Simulation summary

NiCr3Ru4(BO3)8 (R-3) (element: B) was studied in r2SCAN, where its field gradient Vzz at B equals 2.78 10²¹ V/m², its asymmetry η of the gradient at B equals 0.00, its quadrupole coupling of ¹¹B equals 2.73 MHz and its quadrupole resonance frequency of ¹¹B equals 1.37 MHz.